Simulation summary

Within LAK on r²SCAN geometries, an O atom (bonded to 2 In and 1 Ga; 2.90 Å from the defect) at an O vacancy holding one H (charge +1; as H on metal; the missing O was bonded to 3 In and 1 Zn; nearest metals Zn at 2.0 Å, In at 2.0 Å, In at 2.7 Å, In at 3.1 Å and Ga at 3.3 Å) in a-InGaZnO4 obtained at a quenching rate of 3 K ps⁻¹ (remark: such values missed their lab check; a learned potential made the glass) is found to have a C_Q(¹⁷O) of 5.60 MHz.